First-principles data

Q: What does r2SCAN meta-GGA give for a neutral Va(Si) center in tetragonal YSi3 (space group I4/mmm) (site 16m at 0.19 0.19 0.39, Si-rich)?
A: The formation energy before geometry optimization is 0.43 eV.

Task: estimate the r²SCAN+rVV10 result for a neutral Va(Se) center in cubic MgCd3Se4 (space group P-43m) (Se-rich).
Answer: formation energy before geometry optimization 4.06 eV and net magnetic moment change Δμ 0.0 Bohr magnetons

Task: estimate the r2SCAN meta-GGA result for a neutral V vacancy in V5Si3 (space group P63/mcm) (site 4d at 1/3 2/3 0, V-rich).
Answer: formation energy before geometry optimization 2.70 eV and net magnetic moment change Δμ 0.5 Bohr magnetons

Task: estimate the r²SCAN+rVV10 result for a neutral Va(Mn) center in NiAs-type manganese(II) telluride (Mn-rich).
Answer: formation energy before geometry optimization 1.12 eV

Q: What does r2SCAN meta-GGA give for a neutral Va(N) center in trigonal SrMg2N2 (space group P-3m1) (N-rich)?
A: The formation energy before geometry optimization is 4.70 eV.

Q: What does r2SCAN meta-GGA give for a neutral Si vacancy in Pd3Si (space group Pnma) (Si-rich)?
A: The formation energy before geometry optimization is 3.20 eV and the net magnetic moment change Δμ is 0.0 Bohr magnetons.

Q: What does r2SCAN meta-GGA give for a neutral Va(O) center in orthorhombic La3ScO6 (space group Cmc21) (site 4a at 0 0.46 0.73, O-rich)?
A: The formation energy before geometry optimization is 6.79 eV and the net magnetic moment change Δμ is 0.0 Bohr magnetons.

Q: What does r2SCAN meta-GGA give for a neutral Va(Pd) center in monoclinic La4PdO7 (space group C2/m) (Pd-rich) (remark: Another defect let the crystal relax to a form that is 3 meV per atom lower, so the crystal is unstable at 0 K)?
A: The formation energy before geometry optimization is 2.95 eV.

Q: What does r²SCAN+rVV10 give for a neutral Va(Pb) center in tetragonal Pb3SnTe4 (space group P4/mmm) (site 2h at 0.5 0.5 0.25, Pb-rich)?
A: The formation energy before geometry optimization is 1.25 eV and the net magnetic moment change Δμ is 0.0 Bohr magnetons.

Task: estimate the r2SCAN meta-GGA result for a neutral Va(Ag) center in triclinic AgRhF6 (space group P-1) (Ag-rich).
Answer: formation energy before geometry optimization 3.23 eV and net magnetic moment change Δμ 1 Bohr magnetons

Q: What does r2SCAN meta-GGA give for a neutral Va(Ga) center in orthorhombic YCoGa (space group Pnma) (Ga-rich) (remark: ends as Co on Ga's site beside a vacancy of Co)?
A: The formation energy before geometry optimization is 3.15 eV and the net magnetic moment change Δμ is 0.9 Bohr magnetons.

Q: What does r2SCAN meta-GGA give for a neutral Va(Al) center in tetragonal Ag3Ga2AlSe6 (space group I-4) (Al-rich)?
A: The formation energy before geometry optimization is 5.13 eV and the net magnetic moment change Δμ is 1 Bohr magnetons.

Q: What does r2SCAN meta-GGA give for a neutral Va(Co) center in siegenite (Ni2CoS4) (Co-rich)?
A: The formation energy before geometry optimization is 2.08 eV and the net magnetic moment change Δμ is -0.7 Bohr magnetons.

Task: estimate the r2SCAN meta-GGA result for a neutral Se vacancy in Sc6P3Se2S (space group C2/m) (Se-rich).
Answer: formation energy before geometry optimization 4.22 eV and net magnetic moment change Δμ 0.0 Bohr magnetons

Task: estimate the r2SCAN meta-GGA result for a neutral Va(Li) center in hexagonal lithium borocarbide (space group P63/mmc) (Li-rich).
Answer: formation energy before geometry optimization 2.13 eV

Task: estimate the r2SCAN meta-GGA result for a neutral Li vacancy in Li3FeN2 (space group Ibam) (site 8g at 0 0.24 0.25, Li-rich).
Answer: formation energy before geometry optimization 2.56 eV and net magnetic moment change Δμ 0.9 Bohr magnetons

Q: What does r2SCAN meta-GGA give for a neutral Va(Al) center in orthorhombic Ga4Al5 (space group Cmmm) (site 2c at 0.5 0 0.5, Al-rich)?
A: The formation energy before geometry optimization is 0.11 eV.

Q: What does r2SCAN meta-GGA give for a neutral Va(Sr) center in orthorhombic Sr4AlTaO8 (space group Cmmm) (site 4j at 0 0.14 0.5, Sr-rich)?
A: The formation energy before geometry optimization is 9.66 eV.

Task: estimate the r2SCAN meta-GGA result for a neutral S vacancy in Co3Sn2S2 (space group R-3m) (S-rich).
Answer: formation energy before geometry optimization 2.88 eV and net magnetic moment change Δμ 0.1 Bohr magnetons

Q: What does r2SCAN meta-GGA give for a neutral Va(Zr) center in tetragonal Zr3Te (space group P42/n) (site 8g at 0.1 0.23 0.04, Zr-rich)?
A: The formation energy before geometry optimization is 1.36 eV and the net magnetic moment change Δμ is 0.0 Bohr magnetons.

Task: estimate the r2SCAN meta-GGA result for a neutral Va(Ir) center in monoclinic BaIr2Si2 (space group P21/c) (site 4e at 0.14 0.67 0.67, Ir-rich).
Answer: formation energy before geometry optimization 2.84 eV and net magnetic moment change Δμ 0.0 Bohr magnetons

Q: What does r2SCAN meta-GGA give for a neutral Va(S) center in rhombohedral Na3VO3S (space group R3c) (S-rich)?
A: The formation energy before geometry optimization is 3.95 eV and the net magnetic moment change Δμ is 0.0 Bohr magnetons.

Q: What does r²SCAN+rVV10 give for a neutral Va(Ba) center in orthorhombic Ba3P4 (space group Fdd2) (site 8a at 0 0 0, Ba-rich)?
A: The formation energy before geometry optimization is 4.82 eV.

Task: estimate the r²SCAN+rVV10 result for a neutral Va(Mo) center in hexagonal WMoSe4 (space group P-6m2) (Mo-rich).
Answer: formation energy before geometry optimization 6.28 eV and net magnetic moment change Δμ 4 Bohr magnetons